optB86b-vdW run on beta-MoSi2 in P6222 finished: onset of strong absorption (10 per μm) = 1.178 eV, reflectance at 589 nm = 53.91 %, refractive index at 589 nm = 4.885, extinction coefficient at 589 nm = 2.787, refractive index at 193 nm = 2.127, extinction coefficient at 193 nm = 3.683 [experiment: MoSi2 (C11b, I4/mmm): refractive index = 2.282 (single crystal, at 288.3 nm, along c, ellipsometry)]
r2SCAN run on InCrO2 in R-3m finished: lattice constant a = 3.000 Å, lattice constant c = 19.50 Å, density = 6.519 g/cm³, mean distance to the nearest neighbour = 2.062 Å, shortest distance between two atoms = 1.999 Å
r2SCAN+rVV10 run on B20 CoSi, Nb at the Si position, 1 of 16 replaced finished: calculated gap between filled and empty levels = 0.000 eV
PBEsol run on Ag2HgSnS3Te in Cm, (010) surface, 4.1 Å film finished: calculated band gap = 0.98 eV
r2SCAN+SOC run on WPt6Zn in P4/mmm, neutral W monovacancy, supercell size: 32 atoms finished: density of states within about 0.4 eV of the Fermi level = 0.580 states/eV per atom
HSE12 run on Cr4Ni in Fmmm, (010) facet, slab thickness = 3.9 Å finished: calculated band gap = 0.00 eV
vdW-DF3-opt1 run on Cd5HgO6 in C2/m (remark: doubtful: the average over energy may be far from the value at the Fermi level itself, and can even change the other way) finished: density of states within about 0.4 eV of the Fermi level = 0.298 states/eV per atom
HSE06 run on Ti5Ru4Rh in P4/mmm, (110) facet, slab thickness = 8.6 Å finished: density of states within about 0.2 eV of the Fermi level = 0.501 states/eV per atom
r2SCAN+D3(BJ)-ATM run on CdAl2SnO6 in R3, Na at the Cd position, 1 of 7 replaced (remark: doubtful) finished: net spin moment of the cell = 0.499 μB, largest spin moment on one atom = 0.023 μB
r2SCAN run on Rh2ZnIn2 in P4/mbm, neutral Zn-on-In antisite defect, 30-atom cell, μ_i = μ_i(pure element) finished: formation energy = 0.27 eV
HSE06 run on Nb2FePd in P4/mmm, (110) surface, 6.0 Å film finished: density of states within about 0.2 eV of the Fermi level = 0.545 states/eV per atom
PBEsol run on Sn3Sb4 in C2/m finished: lattice constant a = 7.499 Å, lattice constant b = 4.312 Å, lattice constant c = 25.02 Å
rev-vdW-DF2 run on Al4Se3SCl4 in P3m1 finished: shear modulus (Hill average) = 13.60 GPa, Young's modulus (Hill average) = 34.45 GPa, elastic constant C11 = 75.84 GPa, elastic constant C12 = 22.48 GPa, elastic constant C13 = 6.08 GPa, elastic constant C33 = 29.88 GPa
r2SCAN run on Sr3Mg2 in P4/mbm, Ca substituting for Sr (4-fold site), 1 in 18 finished: substitution energy = 0.03 eV
PBEsol run on RbK2Cl3 in Immm, (010) facet, slab thickness = 12.7 Å finished: ionization potential = 6.16 eV
r2SCAN run on TiPo in P63/mmc, (10-10) facet, slab thickness = 9.7 Å finished: density of states within about 0.2 eV of the Fermi level = 0.987 states/eV per atom
LDA run on AuCuIn in I4mm, Sn at the In position, 20% Sn substitution finished: density of states within about 0.4 eV of the Fermi level = 0.307 states/eV per atom
PBEsol run on TiP2S6 in R3, neutral Ti monovacancy, 36-atom cell, μ_i = μ_i(pure element) (remark: doubtful: it includes the strain energy of another functional's geometry) finished: formation energy = 8.17 eV
HISS run on ilmenite CdSnO3, Hg at the Cd position, 1 of 8 replaced finished: calculated widest gap near the Fermi level = 3.669 eV, calculated gap between filled and empty levels = 3.669 eV [experiment: undoped CdSnO3 (ilmenite, R-3): band gap = 3.07 eV]
PBEsol run on ordered NiGe0.5Si0.5 in Pmc21, (010) facet, slab thickness = 11.3 Å finished: surface energy = 2.24 J/m2
MS0 run on Pd3CuAgSb in Pm finished: calculated band gap = 0.00 eV
PBEsol run on Mg4AgGa5 in P4/mmm, (110) facet, slab thickness = 4.2 Å (remark: doubtful) finished: work function = 3.75 eV
r2SCAN run on ordered W0.5Mo0.5Te0.5SSe0.5, ultrathin sheet (remark: doubtful) finished: ionization potential = 6.02 eV
r2SCAN run on La2AlSi in Amm2 finished: formation energy = -0.66 eV/atom
HSE06 run on MgZr4InC2 in P-6m2, Zn at the In position, 1 of 4 replaced finished: substitution energy = 0.99 eV
PBEsol+D3(BJ) run on ZnS in P3m1 finished: calculated widest gap near the Fermi level = 2.040 eV, calculated gap between filled and empty levels = 2.040 eV [experiment: ZnS (phase not stated): band gap = 3.68 eV (300 K, direct)]
r2SCAN+D3(BJ)-ATM run on Ti3Mo2Pt in P4/mmm, neutral Pt-on-Mo antisite defect, supercell size: 24 atoms finished: density of states within about 0.4 eV of the Fermi level = 0.775 states/eV per atom
HSE06 run on Ba4Li3AgCu4As8 in I-42m finished: volume = 21.1 Å³/atom
PBEsol run on In4SiS4 in Cc, I at the S position (site 3 of 4), 1 of 16 replaced finished: mean distance from the doped site to its nearest neighbour = 2.574 Å, change in volume per atom = 2.349 %
r2SCAN run on Mg3Ru2Ga3 in P-62m, Pt at the Ru position, 1 of 6 replaced finished: density of states within about 0.4 eV of the Fermi level = 0.437 states/eV per atom
LDA run on V2Te in P4/nmm, P at the Te position, 1 of 8 replaced finished: density of states within about 0.4 eV of the Fermi level = 0.853 states/eV per atom
mBEEF run on Ag2CdSnS4 in Pm, As substituting for S (site 2 of 4), 1 in 16 finished: calculated gap between filled and empty levels = 0.000 eV